First-principles data

Formula; Case; Functional; Remark; Result
3C-silicon carbide; zinc atom occupying a carbon lattice site, defect charge +1, spin moment 3 μ_B, concentration 1·10²⁰ cm⁻³, neglecting scattering by free electrons and holes; PBEsol (partly with r2SCAN force constants) + T-matrix and Boltzmann transport; "the same calculation in r2SCAN missed its lab check on dopants that give free carriers; leaves out scattering by the defect's spin or reorientation; from a small supercell, whose images affect the defect strongly"; "avg. phonon-defect scattering rate (ΔM only, f = 2 THz) 0.31 ns⁻¹; avg. phonon-defect scattering rate (ΔM only, f = 3 THz) 2.1 ns⁻¹; avg. phonon-defect scattering rate (ΔM only, f = 4 THz) 9.9 ns⁻¹; avg. phonon-defect scattering rate (ΔM only, f = 6 THz) 150 ns⁻¹; avg. phonon-defect scattering rate (ΔM only, f = 8 THz) 95 ns⁻¹; avg. phonon-defect scattering rate (ΔM only, f = 12 THz) 59 ns⁻¹"
corundum-type gallium oxide; yttrium atom occupying a gallium lattice site, neutral, defect concentration 1 × 10²⁰ cm⁻³; r2SCAN + T-matrix and Boltzmann transport; this method missed its lab check; "avg. phonon-defect scattering rate (ΔM only, f = 1.5 THz) 0.020 ns⁻¹; avg. phonon-defect scattering rate (ΔM only, f = 2 THz) 0.074 ns⁻¹; avg. phonon-defect scattering rate (ΔM only, f = 3 THz) 0.66 ns⁻¹; avg. phonon-defect scattering rate (ΔM only, f = 4 THz) 4.8 ns⁻¹; avg. phonon-defect scattering rate (ΔM only, f = 6 THz) 5.6 ns⁻¹; avg. phonon-defect scattering rate (ΔM only, f = 8 THz) 6.7 ns⁻¹"